single V adatom on one-layer MoS₂
functional: r2SCAN+rVV10
minimum adatom–S distance in the ground-state adsorption geometry: 2.29 Å
height above the topmost atom of the clean surface at the most stable adsorption site: 1.32 Å
q_Bader at the most stable adsorption site: 1.05 e
magnitude of the Hirshfeld atomic spin population N↑ − N↓ of the adatom at the minimum-energy site: 3.13 μ_B